{"compound": "C4 Si3 W1", "space_group": "Amm2", "system": "-1.5% isotropic strain within the (001) plane", "method": "HSE06", "calculated band gap [eV]": 0.00}